First-principles data

compound, space group, functional, remark, result
Cu2HPS4, P1, SG4, -, shear modulus (Hill average) 28.45 GPa; Young's modulus (Hill average) 71.74 GPa; Poisson's ratio (Hill average) 0.261; longitudinal speed of sound in a polycrystal 4.868 km/s; transverse speed of sound in a polycrystal 2.769 km/s; elastic Debye temperature 363.1 K
Y2ScAg, P4/mmm, SevenNet-0 (machine-learned potential), -, shear modulus (Hill average) 13.48 GPa; Young's modulus (Hill average) 37.61 GPa; elastic constant C11 77.38 GPa; elastic constant C12 50.04 GPa; elastic constant C13 52.82 GPa; elastic constant C33 71.74 GPa
Au2TlKTe2, P-3m1, PET-MAD-S 1.6 (machine-learned potential), -, shear modulus (Hill average) 14.63 GPa; Young's modulus (Hill average) 38.09 GPa; elastic constant C11 78.05 GPa; elastic constant C12 47.24 GPa; elastic constant C13 15.34 GPa; elastic constant C33 29.27 GPa
Ga2Al4FeY2, I4/mmm, DFT (r2SCAN), doubtful, shear modulus (Hill average) 28.53 GPa; Young's modulus (Hill average) 77.12 GPa; highest zone-centre vibration of the computed cell 353.6 cm⁻¹; orbital moment of the most magnetic element 0.052 μB; energy of mixing from Y2FeGa6 and Y2FeAl6 in the Fm-3m structure 0.544 meV/atom; Poisson's ratio (Hill average) 0.352
Cr4MnTi3, Im-3m, MACE-MPA-0 (machine-learned potential), -, shear modulus (Hill average) 47.13 GPa; Young's modulus (Hill average) 126.4 GPa; elastic constant C11 246.7 GPa; elastic constant C12 75.50 GPa; elastic constant C44 30.88 GPa; highest zone-centre vibration of the computed cell 238.3 cm⁻¹
B5N3As2, Cm, MACE-MPA-0 (machine-learned potential), doubtful: it relaxed to a cell whose proportions differ from the given one's by over 8%, shear modulus (Hill average) 127.8 GPa; Young's modulus (Hill average) 317.0 GPa; Poisson's ratio (Hill average) 0.240; Vickers hardness (empirical estimate) 19.30 GPa
AlCuPt4Co2, Cm, PET-OMat-S (machine-learned potential), -, shear modulus (Hill average) 75.99 GPa; Young's modulus (Hill average) 200.8 GPa; Poisson's ratio (Hill average) 0.321; longitudinal speed of sound in a polycrystal 4.424 km/s; transverse speed of sound in a polycrystal 2.272 km/s; elastic Debye temperature 314.8 K
Fe11Si, Cmmm, MACE-MPA-0 (machine-learned potential), -, shear modulus (Hill average) 92.19 GPa; Young's modulus (Hill average) 239.4 GPa; Poisson's ratio (Hill average) 0.298; longitudinal speed of sound in a polycrystal 6.496 km/s; transverse speed of sound in a polycrystal 3.483 km/s; elastic Debye temperature 510.1 K